Relaxed structures from a DFT study of the etch step *AsH2 + *AsH → *As + AsH3(g) (AsH3 forming from AsH2 and a neighbouring AsH; once the site has reacted with 3 HCl) on bare In0.5Ga0.5As(110)

They can include metastable forms, forms that only their symmetry keeps from distorting, and reference structures, such as a clean host or a free molecule. Many lattices were held, and may come from another functional. Learned potentials proposed many of the starting structures, and made any amorphous part.

A slab (30 As, 2 Cl, 15 Ga, 2 H and 15 In atoms), relaxed in r2SCAN+rVV10 with the first 24 atoms held:
64
Lattice="10.1604 0 0 -0.0606 14.3474 0 0 0 22.5" pbc="T T F"
As 9.29 2.441 6
As 2.495 7.223 6.001
As 5.863 12.005 6.002
As 2.868 0.101 6.187
As 6.235 4.884 6.186
As 9.6 9.665 6.185
In 0.324 0.246 6.726
In 3.692 5.027 6.726
In 7.057 9.808 6.729
Ga 7.025 2.679 6.833
Ga 0.23 7.46 6.834
Ga 3.598 12.243 6.835
As 5.894 1.146 8.337
In 0.028 3.471 8.277
As 9.26 5.927 8.338
In 3.393 8.253 8.278
As 2.467 10.711 8.339
In 6.761 13.036 8.279
Ga 3.418 1.101 8.382
Ga 6.785 5.884 8.382
Ga -0.008 10.668 8.379
As 2.648 3.445 8.492
As 6.013 8.226 8.495
As 9.381 13.01 8.493
As 5.938 4.742 10.393
As 9.273 9.546 10.416
As 2.473 14.301 10.423
As 9.444 2.27 10.546
Ga 3.469 4.685 10.463
As 2.692 7.033 10.522
In 0.074 7.105 10.467
Ga 6.781 9.493 10.495
In 3.431 11.851 10.49
Ga 0.002 14.258 10.494
In 6.793 2.275 10.574
As 6.054 11.886 10.581
Ga 0.264 3.611 12.389
As 5.909 8.243 12.443
As 2.691 3.561 12.476
As 9.187 13.062 12.467
In 6.824 5.769 12.633
As 9.46 5.839 12.621
Ga 3.441 8.166 12.604
As 2.626 10.499 12.588
In 3.407 1.004 12.672
In -0.011 10.598 12.676
Ga 6.692 13.066 12.728
As 6.021 1.106 12.806
Ga 3.749 11.964 14.133
Ga 0.365 7.395 14.153
In 7.043 9.726 14.223
In 0.439 14.176 14.287
As 9.949 2.388 14.497
In 3.69 5.019 14.458
As 2.677 7.394 14.829
Ga 5.89 2.51 14.923
As 6.046 12.03 14.869
H 8.562 2.616 15.024
As 6.246 4.896 14.993
As 9.509 9.428 14.97
As 2.862 14.027 14.997
H 0.577 3.056 15.592
Cl 3.647 2.798 15.908
Cl 6.764 1.225 16.463

A slab (30 As, 3 Cl, 15 Ga, 3 H and 15 In atoms), relaxed in r2SCAN+rVV10 with the first 24 atoms held:
66
Lattice="10.1604 0 0 -0.0606 14.3474 0 0 0 22.5" pbc="T T F"
As 9.29 2.441 6
As 2.495 7.223 6.001
As 5.863 12.005 6.002
As 2.868 0.101 6.187
As 6.235 4.884 6.186
As 9.6 9.665 6.185
In 0.324 0.246 6.726
In 3.692 5.027 6.726
In 7.057 9.808 6.729
Ga 7.025 2.679 6.833
Ga 0.23 7.46 6.834
Ga 3.598 12.243 6.835
As 5.894 1.146 8.337
In 0.028 3.471 8.277
As 9.26 5.927 8.338
In 3.393 8.253 8.278
As 2.467 10.711 8.339
In 6.761 13.036 8.279
Ga 3.418 1.101 8.382
Ga 6.785 5.884 8.382
Ga -0.008 10.668 8.379
As 2.648 3.445 8.492
As 6.013 8.226 8.495
As 9.381 13.01 8.493
Ga 3.473 4.713 10.441
As 5.94 4.749 10.396
As 9.279 9.571 10.44
As 2.464 14.263 10.384
As 2.694 7.047 10.524
In 0.077 7.13 10.457
Ga 6.783 9.477 10.509
In 3.428 11.813 10.515
Ga -0.002 14.253 10.502
In 6.794 2.282 10.567
As 9.445 2.267 10.552
As 6.041 11.861 10.559
Ga 0.276 3.653 12.344
In 3.433 1.062 12.536
As 2.695 3.581 12.451
As 5.904 8.263 12.477
As 9.158 13.04 12.465
In 6.82 5.796 12.633
As 9.456 5.86 12.609
Ga 3.427 8.166 12.622
As 2.663 10.506 12.623
In 0.034 10.585 12.724
Ga 6.656 12.994 12.709
As 6.029 1.06 12.768
Ga 0.383 7.383 14.168
In 7.064 9.735 14.273
In 3.722 4.994 14.448
In 0.116 14.304 14.381
As 9.977 2.549 14.558
Ga 3.73 11.537 14.575
As 2.625 13.793 14.551
As 2.691 7.345 14.849
Ga 5.963 2.47 14.851
As 6.087 12.058 14.885
As 6.274 4.857 14.981
As 9.529 9.409 15.006
H 8.682 2.928 15.217
H 0.787 3.083 15.576
H 3.142 0.186 15.778
Cl 3.737 2.664 15.841
Cl 6.921 1.187 16.361
Cl 2.945 10.668 16.423

A slab (30 As, 3 Cl, 15 Ga, 3 H and 15 In atoms), relaxed in r2SCAN+rVV10 with the first 24 atoms held:
66
Lattice="10.1604 0 0 -0.0606 14.3474 0 0 0 22.5" pbc="T T F"
As 9.29 2.441 6
As 2.495 7.223 6.001
As 5.863 12.005 6.002
As 2.868 0.101 6.187
As 6.235 4.884 6.186
As 9.6 9.665 6.185
In 0.324 0.246 6.726
In 3.692 5.027 6.726
In 7.057 9.808 6.729
Ga 7.025 2.679 6.833
Ga 0.23 7.46 6.834
Ga 3.598 12.243 6.835
As 5.894 1.146 8.337
In 0.028 3.471 8.277
As 9.26 5.927 8.338
In 3.393 8.253 8.278
As 2.467 10.711 8.339
In 6.761 13.036 8.279
Ga 3.418 1.101 8.382
Ga 6.785 5.884 8.382
Ga -0.008 10.668 8.379
As 2.648 3.445 8.492
As 6.013 8.226 8.495
As 9.381 13.01 8.493
Ga 3.524 4.701 10.435
As 5.98 4.749 10.41
In 0.08 7.169 10.436
As 9.278 9.602 10.449
As 2.45 14.273 10.393
As 2.7 7.029 10.522
Ga 6.789 9.445 10.509
In 3.404 11.821 10.514
As 6.016 11.807 10.522
Ga -0.015 14.259 10.507
In 6.804 2.271 10.563
As 9.459 2.292 10.578
Ga 0.324 3.725 12.332
As 2.742 3.534 12.44
As 5.916 8.242 12.498
As 9.135 13.095 12.475
In 3.324 0.962 12.646
As 9.482 5.914 12.596
Ga 3.438 8.185 12.594
As 2.633 10.511 12.616
Ga 6.652 12.913 12.645
As 5.948 0.931 12.661
In 6.853 5.775 12.676
In 0.011 10.642 12.741
Ga 0.409 7.421 14.171
In 3.817 5.025 14.328
In 7.032 9.752 14.299
In 9.954 0.118 14.528
As 0.046 2.739 14.581
Ga 3.621 11.596 14.583
As 2.303 13.774 14.62
Ga 6.211 2.199 14.737
As 2.745 7.343 14.829
As 6.002 12.072 14.85
As 6.32 4.632 14.982
As 9.522 9.438 15.017
H 1.28 3.103 15.364
H 9.158 3.362 15.462
H 2.913 0.151 15.818
Cl 7.79 0.742 15.92
Cl 4.575 1.885 16.212
Cl 2.906 10.636 16.421

A slab (30 As, 3 Cl, 15 Ga, 3 H and 15 In atoms), relaxed in r2SCAN+rVV10 with the first 24 atoms held:
66
Lattice="10.1604 0 0 -0.0606 14.3474 0 0 0 22.5" pbc="T T F"
As 9.29 2.441 6
As 2.495 7.223 6.001
As 5.863 12.005 6.002
As 2.868 0.101 6.187
As 6.235 4.884 6.186
As 9.6 9.665 6.185
In 0.324 0.246 6.726
In 3.692 5.027 6.726
In 7.057 9.808 6.729
Ga 7.025 2.679 6.833
Ga 0.23 7.46 6.834
Ga 3.598 12.243 6.835
As 5.894 1.146 8.337
In 0.028 3.471 8.277
As 9.26 5.927 8.338
In 3.393 8.253 8.278
As 2.467 10.711 8.339
In 6.761 13.036 8.279
Ga 3.418 1.101 8.382
Ga 6.785 5.884 8.382
Ga -0.008 10.668 8.379
As 2.648 3.445 8.492
As 6.013 8.226 8.495
As 9.381 13.01 8.493
Ga 3.493 4.724 10.45
As 5.96 4.765 10.422
In 0.089 7.13 10.441
As 9.274 9.545 10.41
As 2.476 14.298 10.416
In 6.799 2.29 10.545
Ga 6.785 9.452 10.507
In 3.406 11.835 10.51
As 6.022 11.815 10.523
Ga 0.018 14.232 10.494
As 9.453 2.263 10.609
As 2.705 7.075 10.552
Ga 0.318 3.713 12.34
As 9.134 12.979 12.355
As 2.727 3.514 12.46
As 5.918 8.278 12.509
As 5.954 0.94 12.61
As 9.457 5.905 12.624
Ga 3.445 8.307 12.615
In 3.321 0.922 12.726
In 6.817 5.796 12.697
In 0.052 10.565 12.658
As 2.671 10.648 12.682
Ga 6.654 12.936 12.655
Ga 0.408 7.463 14.165
In 3.795 5.081 14.28
In 7.011 9.826 14.298
In 0.215 13.989 14.318
Ga 6.371 2.19 14.645
Ga 3.565 11.938 14.637
As 2.748 7.404 14.818
As 6.026 12.153 14.867
As 0.232 3.517 15.02
As 6.266 4.609 14.992
As 9.514 9.477 14.981
As 2.618 14.256 15.079
H 1.093 4.741 15.289
Cl 8.561 1.067 15.375
H 0.978 2.559 15.916
H 9.238 3.891 15.912
Cl 5.363 1.378 16.403
Cl 2.847 10.784 16.375

A slab (29 As, 3 Cl, 15 Ga and 15 In atoms), relaxed in r2SCAN+rVV10 with the first 24 atoms held:
62
Lattice="10.1604 0 0 -0.0606 14.3474 0 0 0 22.5" pbc="T T F"
As 9.29 2.441 6
As 2.495 7.223 6.001
As 5.863 12.005 6.002
As 2.868 0.101 6.187
As 6.235 4.884 6.186
As 9.6 9.665 6.185
In 0.324 0.246 6.726
In 3.692 5.027 6.726
In 7.057 9.808 6.729
Ga 7.025 2.679 6.833
Ga 0.23 7.46 6.834
Ga 3.598 12.243 6.835
As 5.894 1.146 8.337
In 0.028 3.471 8.277
As 9.26 5.927 8.338
In 3.393 8.253 8.278
As 2.467 10.711 8.339
In 6.761 13.036 8.279
Ga 3.418 1.101 8.382
Ga 6.785 5.884 8.382
Ga -0.008 10.668 8.379
As 2.648 3.445 8.492
As 6.013 8.226 8.495
As 9.381 13.01 8.493
As 5.932 4.746 10.393
As 9.271 9.532 10.421
As 2.482 14.308 10.436
As 9.44 2.254 10.52
Ga 3.462 4.689 10.475
As 2.691 7.039 10.525
In 0.073 7.078 10.488
Ga 6.776 9.498 10.498
In 3.429 11.852 10.493
Ga 0.01 14.252 10.479
In 6.788 2.282 10.567
As 6.052 11.893 10.58
Ga 0.295 3.558 12.343
As 5.897 8.258 12.443
As 9.16 13.066 12.438
As 2.705 3.57 12.509
In 6.83 5.79 12.62
As 9.467 5.775 12.637
Ga 3.427 8.162 12.621
As 2.611 10.508 12.595
In 3.441 1.035 12.676
In -0.024 10.591 12.682
Ga 6.669 13.094 12.725
As 6.041 1.132 12.801
Ga 3.695 12.007 14.14
Ga 0.351 7.362 14.166
In 7.015 9.754 14.225
In 0.453 14.231 14.168
Cl 9.837 2.346 14.292
In 3.735 4.999 14.51
As 2.668 7.373 14.838
Ga 6.091 2.556 14.912
As 6.004 12.067 14.866
As 6.3 4.955 14.993
As 9.485 9.411 14.965
As 2.828 14.103 15.012
Cl 3.852 2.754 15.926
Cl 7.089 1.268 16.358

A slab (29 As, 3 Cl, 15 Ga and 15 In atoms), relaxed in r2SCAN+rVV10 with the first 24 atoms held:
62
Lattice="10.1604 0 0 -0.0606 14.3474 0 0 0 22.5" pbc="T T F"
As 9.29 2.441 6
As 2.495 7.223 6.001
As 5.863 12.005 6.002
As 2.868 0.101 6.187
As 6.235 4.884 6.186
As 9.6 9.665 6.185
In 0.324 0.246 6.726
In 3.692 5.027 6.726
In 7.057 9.808 6.729
Ga 7.025 2.679 6.833
Ga 0.23 7.46 6.834
Ga 3.598 12.243 6.835
As 5.894 1.146 8.337
In 0.028 3.471 8.277
As 9.26 5.927 8.338
In 3.393 8.253 8.278
As 2.467 10.711 8.339
In 6.761 13.036 8.279
Ga 3.418 1.101 8.382
Ga 6.785 5.884 8.382
Ga -0.008 10.668 8.379
As 2.648 3.445 8.492
As 6.013 8.226 8.495
As 9.381 13.01 8.493
As 5.927 4.776 10.428
As 9.29 9.546 10.443
As 2.497 14.296 10.415
As 9.451 2.238 10.503
In 6.82 2.325 10.493
Ga 3.449 4.726 10.467
In 0.043 7.084 10.502
Ga 6.8 9.459 10.51
In 3.435 11.834 10.51
Ga 0.029 14.227 10.489
As 2.671 7.079 10.554
As 6.063 11.837 10.552
Ga 0.216 3.561 12.34
As 2.633 3.509 12.456
As 5.895 8.287 12.5
As 9.218 13.049 12.461
As 6.059 0.985 12.589
Ga 3.42 8.304 12.618
In 3.431 0.991 12.665
In 6.767 5.807 12.71
As 9.413 5.781 12.677
In 0.058 10.582 12.708
As 2.681 10.657 12.685
Ga 6.718 12.956 12.698
Ga 0.352 7.388 14.16
In 0.504 14.201 14.217
Cl 9.672 2.348 14.256
In 3.634 5.094 14.261
In 7.023 9.796 14.292
Ga 6.442 2.367 14.532
Ga 3.639 11.928 14.618
As 2.679 7.419 14.821
As 6.086 12.131 14.885
As 6.098 4.686 15.02
As 9.503 9.417 14.986
As 2.875 14.297 15.047
Cl 6.886 1.202 16.298
Cl 2.871 10.835 16.371
